Within DFT-LDA, the (100) surface of Sc3Pt2Al (space group Immm) (7.1 Å film) is found to have a workfunction of 3.66 eV. the tetragonal Co4Ni (110) surface (space group I4/m) (thickness t = 3.9 Å) was studied in vdW-DF-C09, where its workfunction equals 3.95 eV. The (001) surface of WPt12 (space group Im-3) (7.4 Å film) was studied in r²SCAN, where its workfunction equals 5.59 eV. Within r²SCAN, the tetragonal Sc5SiS4 (110) surface (space group I4/m) (thickness t = 11.6 Å) is found to have a workfunction of 2.66 eV. the orthorhombic La2Rh2Au (110) surface (space group Cmmm) (thickness t = 7.6 Å) was studied in WC, where its workfunction equals 2.12 eV. Within r²SCAN, the (11-20) surface of NbCrGaC (space group P63mc) (6.0 Å film) is found to have a workfunction of 3.70 eV. Within MS1, the tetragonal ScV2 (110) surface (space group I4/mmm) (thickness t = 9.0 Å) is found to have a workfunction of 3.90 eV. Within GGA-PBEsol, the cubic Zr3Al2O (001) surface (space group P4132) (thickness t = 7.3 Å) is found to have a workfunction of 3.56 eV. Within GGA-PBEsol, the monoclinic Li8Pb3 (110) surface (space group C2/m) (thickness t = 8.1 Å) is found to have a workfunction of 3.78 eV. Within HSE, the cubic CmPd3 (111) surface (space group Pm-3m) (thickness t = 9.4 Å) (remark: not the ground state) is found to have a workfunction of 3.80 eV. A two-dimensional (2D) nanosheet of orthorhombic VSnS4 (space group Pmn21) (1L nanosheet) was studied in rVV10 (remark: doubtful), where its workfunction equals 5.94 eV. the rhombohedral Ni3Cu (11-20) surface (space group R-3m) (thickness t = 3.7 Å) was studied in BEEF-vdW, where its workfunction equals 4.63 eV. the tetragonal Ca4In2O (001) surface (space group I41/amd) (thickness t = 13.7 Å) was studied in BEEF-vdW, where its workfunction equals 3.35 eV. the monoclinic CoNi (001) surface (space group C2/m) (thickness t = 15.1 Å) was studied in vdW-DF-cx, where its workfunction equals 4.85 eV. the tetragonal Ta5Nb4Pt (110) surface (space group P4/mmm) (thickness t = 9.3 Å) was studied in HSE, where its workfunction equals 4.69 eV. the orthorhombic ScGe3 (001) surface (space group Cmcm) (thickness t = 5.7 Å) was studied in r²SCAN, where its workfunction equals 4.31 eV.